DFT (LDA) run on Ba₂PdS (Fd3̄m, cubic) (remark: doubtful: it includes the strain energy of another functional's geometry) finished: ΔE relative to the R3̄m configuration = 1.145 meV atom⁻¹